[r2SCAN meta-GGA] am-InGaZnO₄, O atom (bonded to 3 In and 1 Zn; 3.88 Å from the defect) at an O vacancy holding one H (charge +1; as H on metal; the missing O was bonded to 2 In and 2 Zn; nearest metals Zn at 1.9 Å, In at 2.0 Å, In at 2.4 Å, Zn at 2.5 Å and Zn at 3.8 Å) (remark: not checked against measurements; a learned potential made the glass; without the cell's charged background, about 0.2 eV higher per unit of positive charge; with the core hole its sign may differ): initial-state O 1s binding-energy shift (relative to its element's mean in the defect-free film) = 0.08 eV, initial-state O 1s binding-energy shift (relative to the same atom without the defect) = -0.03 eV